Calculated properties

G₀W₀@r2SCAN (with r2SCAN's spin-orbit coupling added) gives Sr₈As₅Cl (space group No. 82) a calculated minimum direct band gap (G0W0+SOC) of 2.12 eV and a calculated Eg,dir − Eg (G0W0+SOC) of 0.00 eV. G₀W₀@r2SCAN (with r2SCAN's spin-orbit coupling added) predicts that ZrSi2O6 (space group C2/c) has a calculated minimum direct band gap (G0W0+SOC) of 8.42 eV and a calculated Eg,dir − Eg (G0W0+SOC) of 0.14 eV. G₀W₀@r2SCAN (with r2SCAN's spin-orbit coupling added) predicts that Ca3AlSb3 (space group Pnma) has a calculated minimum direct band gap (G0W0+SOC) of 0.93 eV and a calculated Eg,dir − Eg (G0W0+SOC) of 0.00 eV. G₀W₀@r2SCAN (with r2SCAN's spin-orbit coupling added) predicts that In6SnBr8 (space group R-3) has a calculated minimum direct band gap (G0W0+SOC) of 3.49 eV and a calculated Eg,dir − Eg (G0W0+SOC) of 0.03 eV. G₀W₀@r2SCAN (with r2SCAN's spin-orbit coupling added) predicts that La2W2O9 (space group P-1) has a calculated minimum direct band gap (G0W0+SOC) of 4.85 eV and a calculated Eg,dir − Eg (G0W0+SOC) of 0.00 eV. G₀W₀@r2SCAN (with r2SCAN's spin-orbit coupling added) gives BaCaGe (space group No. 62) a calculated minimum direct band gap (G0W0+SOC) of 0.73 eV and a calculated Eg,dir − Eg (G0W0+SOC) of 0.00 eV. G₀W₀@r2SCAN predicts that Na2MgSiO4 (space group Pc) has a calculated minimum direct band gap (G0W0+SOC) of 7.52 eV and a calculated Eg,dir − Eg (G0W0+SOC) of 0.12 eV. G₀W₀@r2SCAN (with r2SCAN's spin-orbit coupling added) gives In₅As₃Se₃ (space group No. 25) a calculated minimum direct band gap (G0W0+SOC) of 1.03 eV and a calculated Eg,dir − Eg (G0W0+SOC) of 0.03 eV. G₀W₀@r2SCAN (with r2SCAN's spin-orbit coupling added) gives Ba₂AuScO₄ (space group No. 123) a calculated minimum direct band gap (G0W0+SOC) of 3.49 eV and a calculated Eg,dir − Eg (G0W0+SOC) of 0.16 eV. G₀W₀@r2SCAN (with r2SCAN's spin-orbit coupling added) gives SrGa₂Se₄ (strontium selenogallate) (space group No. 66) a calculated minimum direct band gap (G0W0+SOC) of 3.46 eV and a calculated Eg,dir − Eg (G0W0+SOC) of 0.10 eV. G₀W₀@r2SCAN (with r2SCAN's spin-orbit coupling added) predicts that Al2SeO6 (space group Pnnm) has a calculated minimum direct band gap (G0W0+SOC) of 5.95 eV and a calculated Eg,dir − Eg (G0W0+SOC) of 0.00 eV. G₀W₀@r2SCAN (with r2SCAN's spin-orbit coupling added) predicts that Pb₄Bi₂S₇ (space group No. 63) has a calculated minimum direct band gap (G0W0+SOC) of 0.53 eV and a calculated Eg,dir − Eg (G0W0+SOC) of 0.00 eV. G₀W₀@r2SCAN (with r2SCAN's spin-orbit coupling added) gives MgZnSe₂ (space group No. 115) a calculated minimum direct band gap (G0W0+SOC) of 3.46 eV and a calculated Eg,dir − Eg (G0W0+SOC) of 0.00 eV. G₀W₀@r2SCAN (with r2SCAN's spin-orbit coupling added) gives LiAlTe2 (space group I-42d) a calculated minimum direct band gap (G0W0+SOC) of 3.52 eV and a calculated Eg,dir − Eg (G0W0+SOC) of 0.00 eV. G₀W₀@r2SCAN (with r2SCAN's spin-orbit coupling added) predicts that LiAlSe2 (space group I-42d) has a calculated minimum direct band gap (G0W0+SOC) of 4.78 eV and a calculated Eg,dir − Eg (G0W0+SOC) of 0.00 eV. G₀W₀@r2SCAN (with r2SCAN's spin-orbit coupling added) predicts that CdBe2S3 (space group Fdd2) has a calculated minimum direct band gap (G0W0+SOC) of 4.56 eV and a calculated Eg,dir − Eg (G0W0+SOC) of 0.00 eV. G₀W₀@r2SCAN (with r2SCAN's spin-orbit coupling added) gives Cs₂PtSe₂ (space group No. 71) a calculated minimum direct band gap (G0W0+SOC) of 2.78 eV and a calculated Eg,dir − Eg (G0W0+SOC) of 0.45 eV. G₀W₀@r2SCAN (with r2SCAN's spin-orbit coupling added) gives PbZrO₃ (PZO) (space group No. 38) a calculated minimum direct band gap (G0W0+SOC) of 4.00 eV and a calculated Eg,dir − Eg (G0W0+SOC) of 0.28 eV. G₀W₀@r2SCAN (with r2SCAN's spin-orbit coupling added) gives BaGa2Se4 (space group Cccm) a calculated minimum direct band gap (G0W0+SOC) of 3.49 eV and a calculated Eg,dir − Eg (G0W0+SOC) of 0.20 eV. G₀W₀@r2SCAN predicts that tetragonal CaTiO3 (space group I4/mcm) has a calculated minimum direct band gap (G0W0+SOC) of 4.17 eV and a calculated Eg,dir − Eg (G0W0+SOC) of 0.01 eV. G₀W₀@r2SCAN (with r2SCAN's spin-orbit coupling added) gives wurtzite-derived Zn₂PN₃ a calculated minimum direct band gap (G0W0+SOC) of 5.28 eV and a calculated Eg,dir − Eg (G0W0+SOC) of 0.81 eV. G₀W₀@r2SCAN (with r2SCAN's spin-orbit coupling added) gives PbSb2O6-type strontium metaantimonate a calculated minimum direct band gap (G0W0+SOC) of 5.95 eV and a calculated Eg,dir − Eg (G0W0+SOC) of 0.26 eV. G₀W₀@r2SCAN gives Mg₃V₂O₈ (magnesium orthovanadate) (space group No. 64) a calculated minimum direct band gap (G0W0+SOC) of 5.86 eV and a calculated Eg,dir − Eg (G0W0+SOC) of 0.00 eV. G₀W₀@r2SCAN (with r2SCAN's spin-orbit coupling added) predicts that CaAl2Si2-type BaMg₂As₂ (space group No. 164) has a calculated minimum direct band gap (G0W0+SOC) of 2.44 eV and a calculated Eg,dir − Eg (G0W0+SOC) of 0.47 eV. G₀W₀@r2SCAN (with r2SCAN's spin-orbit coupling added) gives K₃NaSe₂ (space group No. 11) a calculated minimum direct band gap (G0W0+SOC) of 3.96 eV and a calculated Eg,dir − Eg (G0W0+SOC) of 0.00 eV. G₀W₀@r2SCAN (with r2SCAN's spin-orbit coupling added) predicts that Te₂O₅ (ditellurium pentoxide) (space group No. 4) has a calculated minimum direct band gap (G0W0+SOC) of 4.16 eV and a calculated Eg,dir − Eg (G0W0+SOC) of 0.23 eV. G₀W₀@r2SCAN (with r2SCAN's spin-orbit coupling added) gives BiMgSe₂I (space group No. 12) a calculated minimum direct band gap (G0W0+SOC) of 2.13 eV and a calculated Eg,dir − Eg (G0W0+SOC) of 0.00 eV. G₀W₀@r2SCAN (with r2SCAN's spin-orbit coupling added) gives GaNb(PO₄)₂(SO₄) (space group No. 9) a calculated minimum direct band gap (G0W0+SOC) of 5.59 eV and a calculated Eg,dir − Eg (G0W0+SOC) of 0.00 eV. G₀W₀@r2SCAN predicts that Ca₃AlN₃ (space group No. 14) has a calculated minimum direct band gap (G0W0+SOC) of 4.14 eV and a calculated Eg,dir − Eg (G0W0+SOC) of 0.14 eV. G₀W₀@r2SCAN (with r2SCAN's spin-orbit coupling added) predicts that Ag₂CdGeTe₂Se₂ (space group No. 5) has a calculated minimum direct band gap (G0W0+SOC) of 0.53 eV and a calculated Eg,dir − Eg (G0W0+SOC) of 0.00 eV. G₀W₀@r2SCAN (with r2SCAN's spin-orbit coupling added) gives Ag2HgGeTe3S (space group Cm) a calculated minimum direct band gap (G0W0+SOC) of 0.63 eV and a calculated Eg,dir − Eg (G0W0+SOC) of 0.00 eV. G₀W₀@r2SCAN predicts that CaV₂O₆ (calcium metavanadate) (space group No. 12) has a calculated minimum direct band gap (G0W0+SOC) of 5.20 eV and a calculated Eg,dir − Eg (G0W0+SOC) of 0.06 eV.